First-principles data

compound & symmetry & theory & E_f [eV per atom] & experiment \\
\hline
BaCdHf₂Se₆ & P3̄1m & r²SCAN+rVV10 & -1.51 & - \\
Eu₂GeS₄ & P2₁/m & r²SCAN+rVV10 & -1.56 & - \\
lithium niobate & I4/mcm & r²SCAN & -2.57 & LiNbO3 (R3c): formation enthalpy -1338 kJ/mol \\
hafnium(IV) nitride & P2/m & PBE & -1.49 & - \\
AlCu & R3 & r²SCAN & -0.18 & AlCu (η2, C2/m): formation enthalpy -39.9 kJ/mol, or -0.207 eV/atom \\
As₆Mn₇Rb₄ & C2 & r²SCAN+rVV10 & -0.53 & - \\
Li₂O₅WZn & P4/nmm & r²SCAN & -2.19 & - \\
B₃La₂Na₃O₉ & C2 & r²SCAN & -2.87 & - \\